First-principles data

the Sn2Zn2Y(001) surface (space group Cmcm) (6.5 Å thick layer) was studied in DFT-PBEsol (remark: doubtful), where its density of states within about 0.2 eV of the Fermi energy equals 0.695 states/eV per atom.